First-principles data

We ran r²SCAN on HfTa3B4 (space group Pmm2) and found that its modulus of elasticity in shear is 212 GPa, its modulus of elasticity in tension is 504 GPa, its Poisson's ratio is 0.19, its theoretical density is 13.7 g/cm³, its bulk modulus under hydrostatic loading is 271 GPa and its universal anisotropy index A^U is 0.13. We ran r²SCAN on Y6NiSe5 (space group C2/m) and found that its modulus of elasticity in shear is 44.9 GPa, its modulus of elasticity in tension is 110 GPa, its Poisson's ratio is 0.23, its theoretical density is 5.67 g/cm³, its bulk modulus under hydrostatic loading is 66.8 GPa and its universal anisotropy index A^U is 0.39. When MnRh6Al5 (space group Cmmm) is calculated with r²SCAN, the modulus of elasticity in shear is 116 GPa, the modulus of elasticity in tension is 293 GPa, the Poisson's ratio is 0.27, the theoretical density is 8.38 g/cm³, the bulk modulus under hydrostatic loading is 209 GPa and the universal anisotropy index A^U is 0.02. When LaAg3S3 (space group R-3) is calculated with r²SCAN, the modulus of elasticity in shear is 21.6 GPa, the modulus of elasticity in tension is 57.7 GPa, the Poisson's ratio is 0.34, the theoretical density is 5.78 g/cm³, the bulk modulus under hydrostatic loading is 58.7 GPa and the universal anisotropy index A^U is 0.21. We ran r²SCAN on Ti2Mo (space group C2/m) and found that its modulus of elasticity in shear is 57.5 GPa, its modulus of elasticity in tension is 153 GPa, its Poisson's ratio is 0.33, its theoretical density is 6.50 g/cm³, its bulk modulus under hydrostatic loading is 150 GPa and its universal anisotropy index A^U is 0.47. When V5W4Pd (space group P4/mmm) is calculated with r²SCAN, the modulus of elasticity in shear is 72.0 GPa, the modulus of elasticity in tension is 196 GPa, the Poisson's ratio is 0.36, the theoretical density is 12.6 g/cm³, the bulk modulus under hydrostatic loading is 236 GPa and the universal anisotropy index A^U is 0.30. We ran r²SCAN on YMg2ZrAu4 (space group P4/mmm) and found that its modulus of elasticity in shear is 28.7 GPa, its modulus of elasticity in tension is 79.0 GPa, its Poisson's ratio is 0.38, its theoretical density is 10.8 g/cm³, its bulk modulus under hydrostatic loading is 107 GPa and its universal anisotropy index A^U is 0.35. We ran r²SCAN on ZnScInS4 (space group Imma) and found that its modulus of elasticity in shear is 33.9 GPa, its modulus of elasticity in tension is 89.0 GPa, its Poisson's ratio is 0.31, its theoretical density is 3.97 g/cm³, its bulk modulus under hydrostatic loading is 79.8 GPa and its universal anisotropy index A^U is 0.51.